First-principles data

DFT-LDA run on molybdenum monophosphide (MoP) (space group Pnma) finished: density of states within about 0.2 eV of the Fermi level = 0.502 states/eV per atom
PET-MAD-S 1.6 (machine-learned potential) run on WTeCrO9 (space group P3m1) finished: lowest optical phonon at the zone centre (negative if imaginary) = -312.2 cm⁻¹
SevenNet-0 (machine-learned potential) run on Fe2Co3Cu3 (space group P-4m2) (remark: without LO-TO splitting) finished: top optical phonon = 216 cm-1
BLYP run on Pt3Zn3Sn2 (space group Pm), +3.6% shear strain between [010] and [100] (remark: doubtful: it relaxed to a cell whose proportions differ from the given one's by over 8%) finished: density of states within about 0.2 eV of the Fermi level = 0.333 states/eV per atom, energy relative to the unstrained cell = 3.195 meV/atom, shear stress = 1.480 GPa
r2SCAN meta-GGA run on ZrTa4C5 (space group C2/m), +2.4% biaxial strain in the (001) plane finished: lattice constant a = 10.82 Å, lattice constant b = 3.261 Å, lattice constant c = 7.764 Å, density = 12.26 g/cm³, mean distance to the nearest neighbour = 2.230 Å, shortest distance from Zr to its first shell of neighbours = 2.292 Å
PET-OMat-S (machine-learned potential) run on In2NiF4 (space group I4/mmm) (remark: not the ground state) finished: volume = 17.1 Å³/atom
WC run on AgCuAl4 (space group P4/mmm) finished: calculated band gap = 0.00 eV
r²SCAN+rVV10 run on rock-salt cadmium(II) sulfide finished: Poisson's ratio (Hill average) = 0.299, longitudinal speed of sound in a polycrystal = 4.840 km/s, transverse speed of sound in a polycrystal = 2.594 km/s, elastic Debye temperature = 317.0 K; vs measured: CdS (P63mc): longitudinal speed of sound 4.5 km/s (300 K); CdS (hexagonal, P63mc): Poisson's ratio 0.38 (293 K, polycrystal average from single-crystal data); CdS (hexagonal, point group 6mm, P63mc): transverse speed of sound 1800 m/s, or 1.8 km/s (single crystal, shear mode); CdS (wurtzite, P63mc): Debye temperature 219.32 K (from elastic constants)
GGA-PBEsol run on Zn4GeSiO8 (space group I-4), +1.5% uniaxial strain along [001] finished: mean transverse strain = -0.597 %
GGA-PBEsol run on KLaSn2O6 (space group P4/mmm) finished: lattice constant a = 4.050 Å, lattice constant c = 8.185 Å, density = 6.326 g/cm³, mean distance to the nearest neighbour = 2.187 Å, shortest distance from Sn to its first shell of neighbours = 2.015 Å, longest distance from Sn to its first shell of neighbours = 2.078 Å
GGA-PBEsol run on manganese aluminum oxide spinel (space group Fd-3m) (remark: not the ground state) finished: largest spin moment on one atom = 4.367 μB; vs measured: ordered moment 3.3 μB (spinel, for Mn, neutron diffraction)
GGA-PBEsol run on Mn4NiZn5 (space group Cmmm), +1% biaxial strain in the (001) plane finished: volume = 12.4 Å³/atom
GGA-PBEsol run on C15 ZrFe2 (remark: doubtful) finished: density of states within about 0.2 eV of the Fermi level = 0.848 states/eV per atom
PET-OMat-S (machine-learned potential) run on Ga2AlPAs2 (space group Imm2) finished: shear modulus (Hill average) = 41.44 GPa, Young's modulus (Hill average) = 103.0 GPa, Poisson's ratio (Hill average) = 0.243, Vickers hardness (empirical estimate) = 6.257 GPa, longitudinal speed of sound in a polycrystal = 5.369 km/s, transverse speed of sound in a polycrystal = 3.129 km/s
GGA-PBEsol run on PtPd3Ni2Si3 (space group Amm2), -1% uniaxial strain along [001] finished: density of states within about 0.2 eV of the Fermi level = 0.216 states/eV per atom, energy relative to the unstrained cell = 0.738 meV/atom, uniaxial stress, positive in tension = -1.585 GPa
GGA-PBE run on ordered Ga0.5Al0.5P (space group R3m) finished: density = 3.151 g/cm³, mean distance to the nearest neighbour = 2.384 Å, lattice constant a = 3.896 Å, lattice constant c = 19.08 Å, mean distance from the P site to its 4 nearest neighbours = 2.386 Å
PET-OMat-S (machine-learned potential) run on VSiC2 (space group P6_3mc) finished: elastic constant C44 = 54.28 GPa, Poisson's ratio (Hill average) = 0.308, longitudinal speed of sound in a polycrystal = 8.932 km/s, transverse speed of sound in a polycrystal = 4.707 km/s, elastic Debye temperature = 703.0 K
MACE-MPA-0 (machine-learned potential) run on LiBiV2O7 (space group C2), +1.6% uniaxial strain along [001] finished: volume = 14.9 Å³/atom
GGA-PBE run on ordered MnS0.5Te0.5 (space group P2_1/m), -2.4% uniaxial strain along [001], other dimensions held finished: largest spin moment on one atom = 4.024 μB, energy relative to the unstrained cell = 4.084 meV/atom, uniaxial stress, positive in tension = -2.561 GPa
GGA-PBE run on LiCaLaHf3O9 (space group P3m1) finished: mean electron mass = 2.04 m_e
PET-OMat-S (machine-learned potential) run on WMo (space group Cmmm), -1.5% biaxial strain in the (001) plane finished: volume = 15.7 Å³/atom
r2SCAN meta-GGA run on lithium scandium oxide (LiScO2) (space group I4_1/amd) (remark: doubtful: it includes the strain energy of another functional's geometry) finished: energy of formation = -3.24 eV/atom
GGA-PBEsol run on GeSc2Se2Te2 (space group Imm2), -0.5% uniaxial strain along [010] finished: longest distance from Sc to its first shell of neighbours = 2.911 Å, mean transverse strain = 0.052 %
mBJ run on sodium metagermanate (Na2GeO3) (space group Cmc2_1), at 20 GPa (remark: doubtful) finished: hole mass (harmonic mean over directions) = 1.957 m_e